DFT results

PtZrGe (space group Pnma) was studied in r2SCAN with spin–orbit coupling (remark: The undoped crystal's own electrons and holes change the coefficient by 10 μV/K or more up to 10²⁰ per cm³ at 300 K, up to 10²¹ at 600 K and up to 10²¹ at 900 K, and the second set's often at heavier doping and lower temperature too. Those values, of which some even have their sign reversed, hang on the overlap, and on giving electrons and holes the same relaxation time. HSE06 gives these bands no gap), where its undoped conductivity over relaxation time (300 K) equals 15 ×10¹⁸ per Ω m s, its undoped conductivity over relaxation time (600 K) equals 20 ×10¹⁸ per Ω m s and its undoped conductivity over relaxation time (900 K) equals 26 ×10¹⁸ per Ω m s.

BaSrCu2Se2F2 (space group P4mm) was studied in r2SCAN with spin–orbit coupling, where its undoped conductivity over relaxation time (a, 900 K) equals 0.00018 ×10¹⁸ per Ω m s and its undoped conductivity over relaxation time (c, 900 K) equals 5.5e-05 ×10¹⁸ per Ω m s.